Calculated properties

At the HSE06 level, the (11-20) surface of CuGaSn in R-3m (10.7 Å film) shows a theoretical band gap Eg of 0.00 eV.
At the HSEsol level, the (010) surface of Ti2WCo3Ge3 in Amm2 (5.2 Å film) shows a theoretical band gap Eg of 0.00 eV.
At the PBEsol level, the (001) surface of Mo2Nb2Zr in Cmcm, #63 (9.3 Å thin film) shows a theoretical band gap Eg of 0.00 eV.
At the DD-PBE0 level, LuSbO4 in P4/nbm, #125 shows a theoretical band gap Eg of 4.14 eV.